Zr2Al2O7 (amorphous), reaction Zr-O + NH3 → Zr-NH2 + H-O of one molecule with one Zr-O bond, at one 2.03 Å bond picked for a low transition state and for a low product, with the attacked Zr bonded to 7 O, and the leaving O to 1 Al and 2 Zr at angles of 104° and 129° to the bond, with the molecule beside it, before it reacts; r²SCAN+rVV10 (remark: a learned potential made the glass; other bonds change too); r(Zr_attacked–O_leaving): 2.05 Å; internuclear distance r between the attacked zirconium and the nitrogen of the attacking molecule: 3.19 Å; separation of the migrating hydrogen from the molecule-derived nitrogen: 1.02 Å; interatomic distance between the departing O and the migrating H: 2.52 Å